Calculated properties

a-Al₂O₃/a-In₃GaZn₂O₈ interface with a nearby oxygen vacancy, distance from interface 1 into the amorphous Al₂O₃: 1.3 Å
functional: HISS
remark: one site in one model; one charge is only metastable; the defect moves or rebonds away from this site; a lower state of another sort isn't counted; a lower structure may be missing; the same calculation in HSE06 missed its lab check
(+2/+1) charge transition level above the a-In₃GaZn₂O₈ VBM: 4.89 eV
(+2/0) charge transition level above the a-In₃GaZn₂O₈ VBM: 4.13 eV